Compound; Case; Theory; Remark; Result
cubic LaPd3 (110) grown on rhombohedral LaAlO3 (11-20); -; r2SCAN+rVV10; this method failed a lab check: work of separation; work of separation 1.47 J/m²
Ge in place of Ga at the interface of TiN(111) on GaN(10-10); 3.03×10¹⁴ per cm²; r2SCAN; "a nearly equal site gives another shift; a lone dopant may differ; an idealized interface; this method failed its lab check on Si and Ge"; "electron barrier 0.37 eV; hole barrier 1.98 eV"